rev-vdW-DF2 run on B absorbed interstitially just under the (110) surface of Mo, 1.8 B atoms/nm², most stable site up to 2.15 Å deep finished: lowest of the three B normal-mode frequencies in a rigid host = 537 1/cm, ν_mid(B) (middle of 3 modes, fixed host) = 549 1/cm, B vibrational frequency (highest of three modes, frozen lattice) = 794 1/cm
rev-vdW-DF2 run on the transition state for diffusion of B into the Si-terminated TaSi2(10-12) surface, 1.0 B atoms/nm², between its most stable site on the surface and that up to 2.15 Å deep finished: wavenumber ν̃ of the lower of two localised B modes across the path in a static lattice = 473 1/cm, B local vibrational mode (LVM) frequency, higher of two normal to the migration path, host frozen = 533 1/cm